DFT results

| Crystal | Case | Method | Remark | Result |
|---|---|---|---|---|
| Hf(CH3NCH2) on Hf/N-terminated HfN(100) | - | rev-vdW-DF2 | the program warned about an electronic state | shortest bond from adsorbate Hf to surface N 2.10 Å; shortest bond from adsorbate Hf to surface Hf 3.00 Å; shortest bond from adsorbate C to surface Hf 2.64 Å; shortest bond from adsorbate N to surface Hf 2.27 Å; Hf-C bond length within the adsorbate 2.28 Å; longest C-H bond length within the adsorbate 1.12 Å |
| HfI4 adsorbed on amorphous Si3N4 with 4.3 NH2 and 4.3 NH per nm² | adsorbed without dissociation, 0.86/nm² | r²SCAN+rVV10 | one small patch, and a learned potential made the glass; the surface is metastable, as it has a lower form; at best metastable, as a reacted form is lower in r2SCAN+rVV10 | shortest bond from adsorbate Hf to surface N 2.33 Å; shortest hydrogen bond (N-H···I, from the surface's H to the acceptor) 2.76 Å; largest change in Hf-I bond length on adsorption 0.211 Å |
| Hf(NMe2)4 adsorbed on bare cubic TaN(100), distorted | adsorbed without dissociation, 0.65/nm² | rev-vdW-DF2 | the thin slab distorts; the surface is metastable, as it has a lower form | shortest bond from adsorbate Hf to surface N 2.10 Å |
| Hf(NMe2)4 adsorbed on bare β-Mo2N(001) | adsorbed without dissociation, 0.69/nm² | rev-vdW-DF2 | the surface is metastable, as it has a lower form | shortest bond from adsorbate Hf to surface N 2.29 Å |